Simulation summary

According to RPBE, ordered Mg<sub>0.5</sub>Zn<sub>0.5</sub>Se (R3m) has a mean electron effective mass of 0.15 m_e.
According to LAK, Li<sub>3</sub>GdAg<sub>4</sub> (Im-3m) has a net magnetic moment of 1.0 μB/atom.